DFT results

Cu1 Ni1 S4 [P21/c]
functional: DFT-r2SCAN
cell volume per atom: 15.6 Å³ per atom

Al4 C2 Ge1 [Pnma]
functional: DFT-r2SCAN
cell volume per atom: 14.9 Å³ per atom

Sn2O [P4/nmm]
functional: r2SCAN+rVV10
volumetric mass density: 6.54 g/cm³
energy above the lowest-energy combination of other phases: 101 meV atom⁻¹
cohesive energy: 4.14 eV atom⁻¹
DOS at the Fermi level: 0.16 per eV per atom

La3V4O12 [Pm]
functional: DFT-r2SCAN
magnetic moment per atom: 0.00 μB/atom

C1 Co1 Y1 [P42/mmc]
functional: DFT-PBEsol
cell volume per atom: 14.6 Å³ per atom

Hf3 P4 [P-3m1]
functional: r2SCAN+rVV10
cell volume per atom: 18.8 Å³ per atom

Ca1 Cl4 Cu1 Na1 [P4122]
functional: DFT-r2SCAN
cell volume per atom: 23.6 Å³ per atom

O4 Ra2 Si1 [C2/c]
functional: DFT-r2SCAN
magnetic moment per atom: 0.00 μB/atom

Au1 F3 Sn1 [P21/m]
functional: r2SCAN+rVV10
calculated smallest direct band-gap energy Eg,dir: 1.54 eV

Ca1 Mg1 O2 [Fd-3m]
functional: DFT-r2SCAN
cell volume per atom: 11.5 Å³ per atom

Li4 Mo5 N12 Ta1 V2 [P321]
functional: DFT-PBEsol
largest atom-resolved magnetic moment: 0.54 Bohr magnetons
saturation magnetic polarisation Js: 0.06 T
abs((N_↑ − N_↓)/(N_↑ + N_↓)) at EF: 94 %
energy by which FM order is favored over the best competing order: 13 meV per magnetic atom

SiP2O7 [C2/c], no spin
functional: DFT-r2SCAN
ΔEf: -2.50 eV atom⁻¹